Calculated properties

## RhCu5 (P4/mmm), (110) surface, 7.3 Å film
DFT (PBEsol) results
WF: 4.9 eV

## Sc2FeIn (P4/mmm), (110) surface, 4.5 Å film
TASK results
WF: 2.8 eV

## ZnSn4(010) surface (Ccce), thickness t = 11.8 Å
r2SCAN meta-GGA results
WF: 3.9 eV

## Ag5Al, slab model of the (11-20) surface, ~9 Å thick ({110} of the parent cubic lattice)
r2SCAN meta-GGA results
WF: 4.2 eV

## Cu8Sn(001) surface (I4/mmm), thickness t = 3.7 Å
HISS results
remark: doubtful
WF: 4.4 eV

## BaIr2GaSn(100) surface (P4/nmm), thickness t = 4.4 Å
WC results
WF: 2.9 eV

## Mg4In2N(110) surface (I41/amd), thickness t = 4.6 Å
DFT (PBEsol) results
WF: 3.7 eV

## Ta2WMo6(110) surface (C2/m), thickness t = 8.4 Å
HSE06 hybrid DFT results
WF: 4.0 eV

## Y2GeAs(001) surface (Cmcm), thickness t = 7.9 Å
DFT-LDA results
WF: 3.6 eV

## MoCo2(10-10) surface (P63/mmc), thickness t = 8.0 Å
r2SCAN meta-GGA results
remark: doubtful
WF: 4.6 eV

## Cu7Al3(110) surface (C2/m), thickness t = 3.6 Å
DFT (PBEsol) results
remark: doubtful: the cells may differ in a second way, such as a distortion that only some of them made, so their differences needn't come from the stated change
WF: 4.5 eV

## CrPd2Au6 (C2/m), (001) surface, 6.1 Å film
TM results
remark: not the ground state
WF: 5.1 eV

## RuRh4Al5(110) surface (P4/mmm), thickness t = 8.4 Å
r2SCAN+SOC results
WF: 4.8 eV

## ScTi4Rh5(101) surface (P4/mmm), thickness t = 11.7 Å
HSE12s results
WF: 3.6 eV

## YbAl3, slab model of the (311) surface, roughly 8 Å in thickness, outermost Al sites occupied by Ga
r2SCAN meta-GGA results
WF: 3.4 eV

## CoCu8(001) surface (I4/mmm), thickness t = 3.6 Å
HSE12s results
remark: doubtful: the k-mesh, or the interpolation on it, may be too coarse
WF: 4.4 eV